Computed values

r2SCAN+rVV10 predicts that isolated Ca atom on free-standing monolayer h-BN with a four-atom hole (one N and its 3 neighbours) passivated by one H on each of its 6 rim atoms (saddle-point geometry for through-sheet diffusion) has a closest Ca–B distance of 2.78 angstrom and an E$_{def}$ of the sheet of 1.37 eV.